Au4In4TeSe7 in Pm was studied in LDA, where its harmonic average of the effective mass of holes over crystal directions equals 0.513 m_e.
Within GGA-PBEsol, the (110) surface of Ta5Ru in P4/mmm (4.5 Å film) is found to have an average DOS within approximately ±0.2 eV of the Fermi level of 1.286 states/eV per atom.
W3Mo2 in Fmmm was studied in LDA (remark: doubtful: it includes the strain energy of another functional's geometry), where its E_f equals 0.02 eV per atom.
Within LDA, YTa7Se4 (yttrium tantalum selenide) in C2/m (closely spaced dopants) is found to have an average DOS within approximately ±0.4 eV of the Fermi level of 0.611 states/eV per atom.